Compound & Space group & Functional & Result \\
\hline
NiMnP₂ & P-3m1, trigonal & DFT-PBEsol & electronic density of states near the Fermi level (within about 0.2 eV) 0.496 states/eV per atom; DOS spin polarization near EF 11.47 %; largest local magnetic moment (spin contribution) 1.751 μB \\
ordered CdS₀.₈Se₀.₂ & R3m, rhombohedral & DFT-PBEsol & hole effective mass (harmonic mean over directions) 0.290 mₑ \\
Ni₃Hf & R-3m, rhombohedral & DFT-r2SCAN & electronic density of states near the Fermi level (within about 0.4 eV) 0.256 states/eV per atom \\
PdPtCu6 & Fm-3m & RPBE & ΔEf -0.13 eV per atom \\